Formula & Symmetry & Case & Theory & Remark & Result \\
\hline
a-InGaZnO4 & - & Ga atom (bonded to 5 O; 2.33 Å from the defect) at interstitial H (charge -1; as a hydroxyl; nearest metals Zn at 2.3 Å, Ga at 2.3 Å, In at 2.6 Å, Ga at 2.7 Å and Ga at 3.2 Å) & r2SCAN meta-GGA & not checked against measurements; a learned potential made the glass; it may ionize in a larger cell; metals trap two of the electrons, and in HSE06 such forms are almost never as stable as charge +1; includes a lasting rearrangement of the glass; without the cell's charged background, about 0.2 eV higher per unit of positive charge; with the core hole its sign may differ & initial-state Ga 1s core-level binding energy shift relative to the Ga average in the defect-free film 0.09 eV; ΔEB(Ga 1s, initial state) with respect to the same site in the defect-free cell -0.22 eV \\
monoclinic Hf0.5Zr0.5O2, space group P21/c, with Ce substituted on 6.25% of the cation sublattice & - & epitaxially strained to the (001) plane of the polar phase at +2% biaxial strain, in its own lowest-energy orientation, single Hf15Zr15Ce2O64 SQS & r²SCAN+rVV10 & - & lattice parameter β of the monoclinic cell 99.4 deg; cell volume divided by the number of cation sites 35.37 Å^3; mean of the two in-plane normal stresses (positive in tension) 0.0 GPa \\
tricarbonyl(2,3-dimethylbutadiene)ruthenium adsorbed on bare TiN(100) & - & undissociated, 0.86 molecules/nm² & vdW-DF2 & - & shortest O-Ti bond length between adsorbate and surface 2.22 Å \\
2H-WSe2 (space group P63/mmc) with V replacing 2% of the W atoms (3.2×10²⁰ cm⁻³) & - & neutral dopants periodically arranged in the layered bulk, cell fixed to the undoped r2SCAN+rVV10 one, spin-orbit interaction omitted & LAK on r²SCAN+rVV10 geometries & not checked against measurements & change in VBM energy due to doping, with the host atom cores as reference 0.055 eV; valence-band-edge spectral weight after doping 96 %; V character of the VBM 5.8 %; ΔE_CBM (doped minus undoped, host cores aligned) 0.019 eV; band-unfolding weight of the CBM state 99 %; fraction of the conduction band edge state on vanadium 1.9 % \\
Mo & - & In_Mo center & r2SCAN meta-GGA & the same calculation in PBEsol missed its lab check & isotropic elastic dipole (positive for lattice expansion) 6.5 eV \\
amorphous In-Ga-Zn oxide (In:Ga:Zn = 10:1:1) & - & In atom (bonded to 5 O and 1 H; to 5 O without the defect; 2.10 Å from the defect) at an O vacancy holding two H (charge 0; as two H on metals; the missing O was bonded to 3 In and 1 Zn; nearest metals In at 2.1 Å, In at 2.2 Å, Zn at 2.3 Å, In at 3.1 Å and In at 3.2 Å) & HSE06 on r²SCAN geometries & such values missed their lab check, which had only other elements; a learned potential made the glass & C_Q(¹¹⁵In) 205 MHz \\
pristine W(110) & - & dichlorobis(cyclopentadienyl)hafnium adsorbed on a full inhibitor layer of acetic acid (bound by AcOH → C2H3O2* + ½ H2; 7.4 per nm²), less one molecule per cell,, supercell area 1.48 nm², p_gas = 10 Pa & transition-state theory on rev-vdW-DF2//r²SCAN+rVV10 & not checked against measurements; its electronic state is in doubt; with estimated vibrations & log₁₀ of the equilibrium fractional surface coverage of the undissociated molecule at 250 °C, reactions excluded -11.0 \\
α-MoSi2 & I4/mmm & In_Mo center & r2SCAN meta-GGA & not checked against measurements & minimum principal component of the elastic dipole tensor (positive = expansive) 8.2 eV; intermediate eigenvalue of the elastic dipole tensor (positive for lattice expansion) 18.2 eV; highest principal component of the elastic dipole tensor, P_max (positive for expansion of the host) 18.2 eV \\
SiFI2(ads) on IrSi(011) (b < a < c setting) with outermost Si layer & - & - & rev-vdW-DF2 & some starts fell apart, so it may be short-lived & Bader net charge Q_ads 0.27 e; ΔΦ (after minus before adsorption) at one adsorbate per 1.57 nm² -0.17 eV; highest harmonic vibrational frequency of the adsorbate 834 cm-1 \\
gaseous ZrMe2 & - & name: dimethylzirconium & ωB97M-V//ωB97X-D3(BJ) & a ground state's spin is unsure & positive-ion energy change on relaxing from the neutral's geometry -0.17 eV; ΔE for anion relaxation from the neutral equilibrium structure -0.06 eV \\
the Zr adatom on Al/Zr-terminated CrB-type ZrAl(001) & - & ideal cut & r2SCAN meta-GGA & this method missed its lab check on pure metals' adatoms; its lowest form is Zr on Al's site plus Al adatom; a lower path may exist; may include the magnetism of the slab's underside; uses lower magnetic states in which it wasn't relaxed; this ideal face wouldn't be stable in equilibrium & migration energy perpendicular to [100] 2.29 eV; migration energy barrier Em across [100] with respect to the path's lowest metastable configuration 1.75 eV; height of the saddle point above the unreconstructed defect for motion across [100] 1.29 eV \\
fragmentation of gas-phase BF(OH2)⁺ to H2O⁺ and neutral BF & - & - & ωB97M-V//ωB97X-D3(BJ) & not checked against measurements & 0 K dissociation energy 4.44 eV \\
solid Zr2(C8H13O3)2(OiPr)6 (C8H13O3 has SMILES CC([O-])=CC(=O)OC(C)(C)C) & - & molecular crystal, space group P-1, Z = 2 in the primitive cell & r²SCAN+rVV10//rev-vdW-DF2 & the same calculation in rev-vdW-DF2 missed its lab check on differences between like compounds; melting and decomposition are ignored; a very soft mode may overstate the entropy and pressure & log10 VP (Pa, 25 °C) -10.1; log10 VP (Pa, 125 °C) -1.8; log10 VP (Pa, 175 °C) 0.9; log10 VP (Pa, 225 °C) 3.0; sublimation temperature T_sub at a vapour pressure of 1 mmHg 476 K \\
gas-phase dissociation GaF3(NCMe)⁺ → GaF3 + MeCN⁺ & - & NCMe: acetonitrile & ωB97M-V//ωB97X-D3(BJ) & not checked against measurements & 0 K dissociation energy 1.27 eV \\
the aqueous equilibrium [MoO2(OH)2(H2O)] + C2H6O2 ⇌ [MoO2(C2H5O2)(OH)(H2O)] + H2O & - & ligand, in any protonation state: ethylene glycol & LC-ωPBE-D3(BJ)/SMD//B3LYP-D4 with no outer waters & not checked against measurements, and ωB97M-V/SMD's mean absolute error on binding constants is 8.1 log units & log Keq at 25 °C 1.8 \\
Si(001)-(2×1):H surface (termination intact outside the sites involved) & - & gain peak (mostly the symmetric Si-H stretch of SiH3 bonded to Ge) in the infrared difference spectrum (after less before, reacting groups only, field normal to the surface, 20 cm-1 line width) of the step SiH4(g) → SiH3* + H* (at the two atoms of one dimer (bare Ge and bare Ge)), slab model with a cell area of 2.4 nm² & r²SCAN+rVV10 & not checked against measurements; this method's intensities are noisy on Si and Ge, and weak ones by twofold or more; the product may have lower forms & IR intensity gain per cell, expressed as a single line of equal peak height 32 km/mol \\
Ga–Cd pair (neutral atoms, isolated) & - & lowest state found, referenced to the free atoms & scalar-relativistic r²SCAN & not checked against measurements & interaction energy at a separation of 0.7 Å 689.3 eV; interaction energy at a separation of 0.8 Å 425.2 eV; interaction energy at a separation of 0.9 Å 269.4 eV; interaction energy at a separation of 1 Å 170.6 eV; interaction energy at a separation of 1.1 Å 106.7 eV; interaction energy at a separation of 1.2 Å 67.31 eV \\
dissociation of adsorbed CH3NH into adsorbed CH3 and NH on the Si-terminated Mo3Si(110) surface & - & - & r²SCAN+rVV10//rev-vdW-DF2 & not checked against measurements & ΔE of reaction with adsorbates at infinite separation -0.16 eV \\
aqueous cleavage of the B-N bond of B(OH)2-NHBH2 (a cluster model of boron nitride) by acid hydrolysis with H3O⁺ & - & 3 additional explicit water molecules, 1 M etchant, associative mechanism & ωB97M-V/SMD//B3LYP-D4 & this method missed its lab check; probably too high, as the hydronium must stay beside the bond & Gibbs free energy of activation ΔG‡ at 25 °C for the greatest climb from the reactants or any previously reached minimum 103.4 kJ/mol; log10 of the Eyring rate constant per bond (s⁻¹) at 25 °C and 1 M etchant -5.3; decimal logarithm of the second-order Eyring rate coefficient per bond in dm³ mol⁻¹ s⁻¹ at 25 °C and infinite dilution -5.3 \\
β-Si3N4 & - & O_i center, charge 0, atom: O with 1 N at 1.52 Å and 1 Si at 1.80 Å, part of the defect & r2SCAN meta-GGA & - & ground-state q_Bader(O) -0.88 e \\
gas-phase ion-pair formation e⁻ + Ga(SMe)3 → Ga(SMe)2⁺ + SMe⁻ + e⁻ & - & - & PBE0-D3(BJ)//ωB97X-D3(BJ) & not checked against measurements & Eth (thermochemical, 0 K) 8.30 eV \\
bare RuAl(110) surface & - & I atom (bonded to 2 Ru and Al of the surface) of reacted TiI4 (split into I3Ti (on Al and Ru) and I (on Al and Ru)), surface coverage 1.00 nm⁻² & PBEsol ΔSCF on r²SCAN+rVV10 geometries & its lab check passed, but had no case like this; other products may be lower & BE(I 3d5/2) relative to the Fermi edge with single-line experimental calibration 619.71 eV \\
SiGe & F-43m & recoiling Si atom, single 20.6 eV recoil event in a 144-atom cell at 0 K, 4-fold Ge coordination, launched ~3° from [110] and 38° from the vector to a bonded neighbour, initial line of flight passing 0.2 Å from the Si atom 3.9 Å ahead & r²SCAN molecular dynamics & - & recoil atom displacement after 3.81 fs 0.45 Å; recoil atom displacement after 4.79 fs 0.56 Å; recoil atom displacement after 7.86 fs 0.89 Å; recoil atom displacement after 11.23 fs 1.22 Å; recoil atom displacement after 17.22 fs 1.74 Å; recoil atom displacement after 24.49 fs 2.35 Å \\
amorphous SiO2 surface at a coverage of 4.1 OH per nm² & - & surface O atom (bonded to Si, and to B of the adsorbate; 0.8 Å below the adsorbate-free surface's top heavy atom; one of 2 alike) beside the adsorbed product of the step O-H* + O-BCl2* → (O)2BCl* + HCl (earlier: BCl3 binds at O-H and loses Cl as HCl), surface coverage 0.69 nm⁻² & r²SCAN+rVV10 & one small patch, and a learned potential made the glass; the surface is metastable, as it has a lower form; the product may have lower forms & bond length d(O-Si) 1.61 Å; oxygen–boron bond distance to the adsorbate 1.34 Å \\